Calculated properties

SrTiV$_2$O$_8$ [P$\bar{3}$m1, trigonal], biaxial ε$_∥$ = +2.4%, (11$\bar{2}$0) plane / HSE06 / atomic volume 15.1 Å3/atom
VGa4 [Im-3m] / r2SCAN / atomic volume 19.1 Å3/atom